First-principles data

formula; case; method; remark; result
freestanding Hf0.5Zr0.5O2 membrane with (001) faces and 6 cation layers, derived from the monoclinic P21/c polymorph; Hf and Zr in alternate planes, 2×1 cell, bare, doped with 1 Ba for Hf and 1 O vacancy per 53 Å² cell, dopants in the second cation layer at the face with the lower vacuum level before doping; r²SCAN+rVV10; not checked against measurements; "incorporation energy per Ba dopant from rocksalt BaO, with monoclinic HfO2 as by-product 0.563 eV per Ba; doping-induced change in the work function difference between faces (initially higher vacuum-level face minus initially lower) 0.35 eV"
Mn at the coincidence interface of Rh(111) with N-terminated WC-type TaN(0001); one solute atom per 1.00 nm², matched at 16:13 surface cells, rotated by 13.9°, TaN strained by 1.5% and 1.5%; r²SCAN; "not checked against measurements; an idealized interface, with no sites tried inside the TaN; the host has moments that may be an artifact; the fracture surfaces are metastable"; E_seg^FS, solute from a bulk substitutional site in Rh to the TaN fracture surface (negative = binding) -0.64 eV